Computed values

| formula | symmetry | system | functional | remark | result |
|---|---|---|---|---|---|
| Cs$_2$TiS$_3$ | Cmcm | - | r²SCAN+rVV10 | - | density 3.70 g cm⁻³; formation energy with respect to competing phases -78 meV/atom; cohesive energy of the solid 4.28 eV/atom |
| Li$_3$Ca$_2$SbO$_6$ | Fddd | - | hybrid DFT (HSE06) | - | calculated bandgap energy 5.1 eV |
| LaCoSn$_2$ | P4/nmm | - | r²SCAN+rVV10 | - | density 7.63 g cm⁻³; formation energy with respect to competing phases 126 meV/atom; cohesive energy of the solid 4.49 eV/atom; DOS at E$_F$ 0.25 per eV per atom |
| Cr$_4$ZnGaC$_2$ | P$\bar{6}$m2 | - | r²SCAN+rVV10 | - | degree of elongation of the equilibrium particle shape 1.1; Wulff shape flatness 1; average surface energy γ$_{avg}$ of the Wulff particle 2.181 J m-2; ΔE$_f$ (5 nm particle) 0.145 eV/atom; sphericity of the equilibrium crystal shape 0.94 |
| BaCu$_2$SnSe$_4$ | Ama2 | (010) facet | DFT (r2SCAN) | from the mean of two faces 1.7 eV apart | ionization potential (semilocal DFT) 4.39 eV; electron affinity χ from a semilocal functional 3.57 eV |
| KLiTe2 | Pnma | - | hybrid DFT (HSE06) | - | calculated bandgap energy 1.4 eV |
| LiY$_2$Si$_2$ | P4/mbm | (210) facet | DFT (r2SCAN) | - | specific surface energy 1.3 J m-2 |
| Zr$_4$VNi$_4$P$_4$ | I4/m | - | DFT (r2SCAN) | - | E$_{form}$ -1.1 eV/atom |